DFT results

AgPdSr$_2$ (P2$_1$/m) was studied in DFT (PBEsol), where its softest optical mode frequency at q = 0 (negative if unstable) equals 53.43 1/cm.

Within DFT (PBEsol), Cd$_3$Mg$_2$S$_4$Se (Imm2) is found to have a mean atomic volume of 24.5 Å3/atom.

Within DFT (PBEsol), Zr-site Rh in zirconium(IV) oxide (ZrO$_2$) (P4$_2$/nmc) (1-in-16 replacement) is found to have a net spin magnetic moment per cell of 1 μ_B and a highest spin moment of any atom of 0.561 μ_B.

HfTiV10 (C2/m) was studied in DFT (PBEsol), where its average nearest-neighbor distance around Ti (CN = 14) equals 2.833 Å and its average nearest-neighbor distance around Hf (CN = 14) equals 2.850 Å.

Pd$_2$VTa (P4mm) was studied in rMS-RPBEl (remark: doubtful: it includes the strain energy of another functional's geometry), where its mixing energy relative to TaPd and VPd in the P4/nmm structure equals 1.484 meV per atom.

Within r2SCAN meta-GGA, Ag-site Zn (next to 8 Ag and 4 Au) in Ag$_2$Au (Fddd) (1-in-16 replacement) is found to have a substitution energy of -0.18 eV.

N-site O (site 2 of 3) in Al$_5$GaN$_5$P (R3) (1-in-10 replacement) was studied in GW (G0W0 from HSE06), where its theoretical gap between the highest occupied and lowest unoccupied levels equals 1.742 eV.

Within PET-OMat-S (machine-learned potential), a neutral S antisite on the Se site in ReSSe (I$\bar{4}$m2) (supercell size: 24 atoms, reference: pure elements) is found to have a defect formation energy of 0.00 eV.

Within DFT (PBEsol), Ti-site In in GaTi$_2$C MAX phase (P6$_3$/mmc) (1-in-16 replacement) is found to have an electronic DOS in a window of about ±0.4 eV centered on the Fermi energy of 0.375 states/eV per atom.

GaIrFeTi (F$\bar{4}$3m) was studied in HSE06 hybrid DFT, where its theoretical minimum direct band gap equals 1.364 eV.

Within M06-SX, zinc-blende cadmium(II) telluride is found to have a theoretical max. energy gap near E$_F$ of 1.581 eV and a theoretical gap between the highest occupied and lowest unoccupied levels of 1.581 eV. Experimentally, it has a band gap of 1.44 eV (cubic, direct).

A neutral Sr vacancy in LiSrP (P4/nmm) (24-atom cell) was studied in r²SCAN+D3(BJ)-ATM (remark: doubtful: the moment doesn't fit the electron count, so bands are partly filled on this k-mesh), where its net spin magnetic moment per cell equals 0.667 μ_B and its highest spin moment of any atom equals 0.157 μ_B.

The (001) surface of CoNi2Sn4 (C2/m) (10.0 Å film) was studied in DFT (PBEsol), where its surface energy σ equals 1.02 J/m2.

the (11$\bar{2}$0) RuWB$_4$ surface (P$\bar{6}$m2) (film 5.8 angstroms in thickness) was studied in PBEsol+DMFT, where its largest lasting magnetic moment of any d shell in the paramagnetic regime equals 0.080 μ_B, its instantaneous d-shell moment (maximum over sites) equals 1.538 μ_B and its ratio of the quasiparticle effective mass to the band mass equals 1.050.

Within r2SCAN meta-GGA, Zr-site Na (14-fold site) in Ga$_4$Zr$_5$ (P6$_3$/mcm) (1-in-20 replacement) is found to have an electronic DOS in a window of about ±0.4 eV centered on the Fermi energy of 0.809 states/eV per atom.

Within DFT (PBEsol), YCaO$_2$Cl (C2/m) (remark: doubtful) is found to have a harmonic mean of the directional hole effective masses of 1.658 m0.

Within DFT (PBEsol), Sr4Al2InPbBi8 (Pmm2) is found to have a mean atomic volume of 29.3 Å3/atom.

Within HSE06 hybrid DFT, TiNb3MoNi (I4/mmm) is found to have a theoretical bandgap of 0.00 eV.

the (100) CuPtW surface (P4/nmm) (film 6.9 angstroms in thickness) was studied in r2SCAN meta-GGA, where its surface energy σ equals 2.65 J/m2.

Within PBEsol+U, Si-site Fe in ilmenite-type magnesium metasilicate (25% Fe-doped) is found to have a net spin magnetic moment per cell of 4 μ_B and a highest spin moment of any atom of 3.573 μ_B.

Ge-site Bi in Fe$_2$ThGe$_2$ (I4/mmm) (1-in-10 replacement) was studied in r2SCAN meta-GGA, where its lattice parameter a equals 4.145 Å, its unit-cell edge length c equals 9.903 Å, its mean distance between the dopant and its 4 nearest neighbours equals 2.529 Å and its lattice volume change on a per-atom basis equals 2.973 %.

N-site C in Zn$_2$Ta$_3$N (P4$_1$32) (1-in-4 replacement) was studied in DFT-LDA, where its theoretical gap between the highest occupied and lowest unoccupied levels equals 0.000 eV.

Within DFT (PBEsol), the (100) Pd$_2$NpSi$_2$ surface (I4/mmm) (film 4.0 angstroms in thickness) (remark: not the ground state) is found to have a magnetization M of 0.82 Bohr magnetons per atom.

WMo6 (I4/mmm) was studied in HISS, where its electronic DOS in a window of about ±0.2 eV centered on the Fermi energy equals 0.356 states/eV per atom.